First-principles data

an isolated pair of neutral Y and Ta atoms, lowest electronic state found, positive if the Ta end is positive by scalar-relativistic r²SCAN -> dipole moment at R = 0.35 Å -2.50 D, dipole moment at R = 0.4 Å 0.08 D, dipole moment at R = 0.45 Å 2.36 D, dipole moment at R = 0.5 Å -0.88 D, dipole moment at R = 0.6 Å -1.66 D, dipole moment at R = 0.7 Å -1.45 D
gaseous [La(vinyl)3]2 by PBE0-D3(BJ) -> dipole moment 0.37 D, HOMO level -6.23 eV, theoretical HOMO-LUMO energy gap 4.68 eV, zero-point vibrational correction 634.9 kJ/mol, molar entropy under standard conditions of pressure, 298 K 686 J/(mol K), harmonic frequency of the strongest IR band 434 1/cm
gaseous ZrCl3(hfac), hfac: hexafluoroacetylacetonato by PBE0-D3(BJ) -> dipole moment 3.66 D, HOMO level -8.96 eV, theoretical HOMO-LUMO energy gap 5.02 eV, zero-point vibrational correction 186.8 kJ/mol, molar entropy under standard conditions of pressure, 298 K 594 J/(mol K), harmonic frequency of the strongest IR band 1249 1/cm
free pair of neutral technetium and tungsten atoms, most stable electronic state found, plus sign indicates excess positive charge on the W side by scalar-relativistic r²SCAN -> dipole moment at R = 0.35 Å 2.81 D, dipole moment at R = 0.4 Å -1.18 D, dipole moment at R = 0.45 Å -0.49 D, dipole moment at R = 0.5 Å 0.49 D, dipole moment at R = 0.6 Å -2.65 D, dipole moment at R = 0.7 Å -2.04 D
gaseous InMe2(SMe) by PBE0-D3(BJ) -> dipole moment 2.19 D, HOMO level -6.49 eV, theoretical HOMO-LUMO energy gap 5.56 eV, zero-point vibrational correction 287.5 kJ/mol, molar entropy under standard conditions of pressure, 298 K 427 J/(mol K), harmonic frequency of the strongest IR band 741 1/cm
gaseous Mg(NH2)(OtBu), name: amido(tert-butoxo)magnesium by ωB97M-V without VV10//ωB97X-D3(BJ) -> dipole moment 0.47 D
an isolated pair of neutral H and Re atoms, lowest electronic state found, positive if the Re end is positive by scalar-relativistic r²SCAN -> dipole moment at R = 0.7 Å 0.70 D, dipole moment at R = 0.8 Å 0.76 D, dipole moment at R = 0.9 Å 0.78 D, dipole moment at R = 1 Å 0.80 D, dipole moment at R = 1.1 Å 0.83 D, dipole moment at R = 1.2 Å 0.87 D
gaseous SnF2(OH), name: difluoro(hydroxo)tin by ωB97M-V without VV10//ωB97X-D3(BJ) -> dipole moment 3.31 D
free pair of neutral magnesium and scandium atoms, most stable electronic state found, plus sign indicates excess positive charge on the Sc side by scalar-relativistic r²SCAN -> dipole moment at R = 1 Å 3.06 D, dipole moment at R = 1.1 Å 2.95 D, dipole moment at R = 1.2 Å 3.11 D, dipole moment at R = 1.3 Å 3.34 D, dipole moment at R = 1.4 Å 3.55 D, dipole moment at R = 1.5 Å 3.12 D
gaseous HfH3(SH), name: trihydrido(sulfanyl)hafnium by ωB97M-V without VV10//ωB97X-D3(BJ) -> dipole moment 0.62 D
gaseous Sc(EtCp)3 by PBE0-D3(BJ) -> dipole moment 0.89 D, HOMO level -5.18 eV, theoretical HOMO-LUMO energy gap 3.85 eV, zero-point vibrational correction 1108.1 kJ/mol, molar entropy under standard conditions of pressure, 298 K 650 J/(mol K), harmonic frequency of the strongest IR band 801 1/cm
gaseous Pt(CO)3, name: tricarbonylplatinum by ωB97M-V without VV10//ωB97X-D3(BJ) -> dipole moment 0.00 D
an isolated pair of neutral He and Co atoms, lowest electronic state found, positive if the Co end is positive by scalar-relativistic r²SCAN -> dipole moment at R = 1.2 Å -0.56 D, dipole moment at R = 1.3 Å -1.06 D, dipole moment at R = 1.4 Å -2.26 D, dipole moment at R = 1.5 Å -2.11 D, dipole moment at R = 1.6 Å -1.94 D, dipole moment at R = 1.8 Å -1.61 D
gaseous La(NHMe)3 by PBE0-D3(BJ) -> dipole moment 0.01 D, HOMO level -5.52 eV, theoretical HOMO-LUMO energy gap 4.56 eV, zero-point vibrational correction 412.3 kJ/mol, molar entropy under standard conditions of pressure, 298 K 462 J/(mol K), harmonic frequency of the strongest IR band 3001 1/cm
gaseous MoCl(OH)4 by PBE0-D3(BJ) -> dipole moment 0.23 D, HOMO level -7.11 eV, theoretical HOMO-LUMO energy gap 3.35 eV, zero-point vibrational correction 147.7 kJ/mol, molar entropy under standard conditions of pressure, 298 K 394 J/(mol K), harmonic frequency of the strongest IR band 695 1/cm
gaseous [BH2I]2 by PBE0-D3(BJ) -> dipole moment 1.23 D, HOMO level -7.48 eV, theoretical HOMO-LUMO energy gap 5.84 eV, zero-point vibrational correction 124.3 kJ/mol, molar entropy under standard conditions of pressure, 298 K 336 J/(mol K), harmonic frequency of the strongest IR band 1623 1/cm
gaseous HfMeF3, name: trifluoro(methyl)hafnium by ωB97M-V without VV10//ωB97X-D3(BJ) -> dipole moment 1.03 D
free pair of neutral nitrogen and chromium atoms, most stable electronic state found, plus sign indicates excess positive charge on the Cr side by scalar-relativistic r²SCAN -> dipole moment at R = 0.35 Å -1.28 D, dipole moment at R = 0.4 Å -1.57 D, dipole moment at R = 0.45 Å -2.10 D, dipole moment at R = 0.5 Å -2.70 D, dipole moment at R = 0.6 Å -2.94 D, dipole moment at R = 0.7 Å -3.03 D
free pair of neutral cobalt and germanium atoms, most stable electronic state found, plus sign indicates excess positive charge on the Ge side by scalar-relativistic r²SCAN -> dipole moment at R = 0.6 Å 1.47 D, dipole moment at R = 0.7 Å 0.11 D, dipole moment at R = 0.8 Å 0.32 D, dipole moment at R = 0.9 Å 0.07 D, dipole moment at R = 1 Å -1.05 D, dipole moment at R = 1.1 Å 1.50 D
free pair of neutral sodium and manganese atoms, most stable electronic state found, plus sign indicates excess positive charge on the Mn side by scalar-relativistic r²SCAN -> dipole moment at R = 2.8 Å -1.33 D
gaseous Nb(NtBu)Me3 by PBE0-D3(BJ) -> dipole moment 0.06 D, HOMO level -7.07 eV, theoretical HOMO-LUMO energy gap 6.10 eV, zero-point vibrational correction 602.4 kJ/mol, molar entropy under standard conditions of pressure, 298 K 513 J/(mol K), harmonic frequency of the strongest IR band 1329 1/cm
gaseous Mo(NH2)4 by PBE0-D3(BJ) -> dipole moment 0.00 D, HOMO level -4.16 eV, theoretical HOMO-LUMO energy gap 3.75 eV, zero-point vibrational correction 269.9 kJ/mol, molar entropy under standard conditions of pressure, 298 K 362 J/(mol K), harmonic frequency of the strongest IR band 514 1/cm
gaseous Si(CH2)(CH3)2(NHSi(CH3)3) by ωB97X-D3(BJ) -> dipole moment 0.42 D
gaseous Ta(vinyl)Cl4, name: tetrachloro(vinyl)tantalum by ωB97M-V without VV10//ωB97X-D3(BJ) -> dipole moment 1.67 D
gaseous Sn(OtBu)2 by PBE0-D3(BJ) -> dipole moment 1.91 D, HOMO level -6.96 eV, theoretical HOMO-LUMO energy gap 5.10 eV, zero-point vibrational correction 657.3 kJ/mol, molar entropy under standard conditions of pressure, 298 K 514 J/(mol K), harmonic frequency of the strongest IR band 991 1/cm
gaseous Zn(tmeda)(C3H9SiTe)2 (C3H9SiTe has SMILES C[Si](C)(C)[Te-]), from the crystal with space group P21/c, 4 formula units per primitive cell, an ordered model of a disordered crystal by rev-vdW-DF2 -> dipole moment 6.11 D, Zn-Te bond length (avg.) 2.571 angstrom, Zn-N bond length (avg.) 2.268 angstrom
gaseous W(NH2NH)Cl5 by ωB97X-D3(BJ) -> dipole moment 5.92 D
gaseous RuH(acac)(CO)2, acac: acetylacetonate by ωB97X-D3(BJ) -> dipole moment 3.61 D
free pair of neutral carbon and tungsten atoms, most stable electronic state found, plus sign indicates excess positive charge on the W side by scalar-relativistic r²SCAN -> dipole moment at R = 1.1 Å 2.27 D, dipole moment at R = 1.2 Å 1.23 D, dipole moment at R = 1.3 Å 1.92 D, dipole moment at R = 1.4 Å 2.71 D, dipole moment at R = 1.5 Å 3.35 D
gaseous Sr(C14H23)2(thf) (C14H23 has SMILES CC(C)c1cc(C(C)C)c(C(C)C)[cH-]1), from the crystal with space group C2/c, 2 formula units per primitive cell by rev-vdW-DF2 -> dipole moment 6.26 D, Sr-O bond length (avg.) 2.589 angstrom, Sr-C bond length (avg.) 2.820 angstrom
free pair of neutral helium and neon atoms, most stable electronic state found, plus sign indicates excess positive charge on the Ne side by scalar-relativistic r²SCAN -> dipole moment at R = 2 Å 0.01 D, dipole moment at R = 2.2 Å 0.00 D, dipole moment at R = 2.4 Å 0.00 D
free pair of neutral cadmium and tellurium atoms, most stable electronic state found, plus sign indicates excess positive charge on the Te side by scalar-relativistic r²SCAN -> dipole moment at R = 0.8 Å 0.76 D, dipole moment at R = 0.9 Å 0.03 D, dipole moment at R = 1 Å 1.07 D, dipole moment at R = 1.1 Å 0.53 D, dipole moment at R = 1.2 Å -0.20 D, dipole moment at R = 1.3 Å -0.86 D